Computed values

ordered ZnS0.25Se0.25Te0.5 in Cm, monoclinic (+3% uniaxial strain along [010]) was studied in DD-r2SCANH, where its calculated minimum vertical band gap equals 1.538 eV.
Within vdW-DF3-opt2, Sc2O2Se in P-3m1, trigonal is found to have a bulk modulus of 134 GPa.
Within HSE06 hybrid DFT, SrCaLa2Pt in P4/mmm is found to have a lowest Γ-point phonon frequency excluding acoustic modes (imaginary reported as negative) of 45.65 1/cm.
AlNaCs2Br5F in I4mm, tetragonal was studied in DFT (PBEsol), where its ε_∞ (isotropic average) equals 3.237, its orientationally averaged refractive index in the long-wavelength limit equals 1.799 and its birefringence Δn (n_e − n_o) equals -0.044.